Computed values

compound & symmetry & case & theory & remark & work function Φ [eV] \\
\hline
RuSrSi$_{2}$ & - & (010) film, ~8 Å thick, indexed on the ordered crystal's axes, outermost Ru replaced by Os & PBEsol & - & 3.6 \\
Ga$_{2}$Au$_{3}$Y & C2/m, no. 12 & (100) facet, d$_{slab}$ = 22.9 Å & TM & - & 4.5 \\
CuAg$_{2}$Mg & - & (100) film, approximately 10 Å in thickness, {110}-oriented with respect to the parent tetragonal axes & HSE12s+SOC & doubtful: the k-mesh, or the interpolation on it, may be too coarse & 3.9 \\
HfSTe & - & titanium incorporated on the hafnium sublattice (Ti$_{Hf}$) (12-fold site) in a sheet, 1/12 substitution & r2SCAN+D3(BJ)-ATM & - & 5.0 \\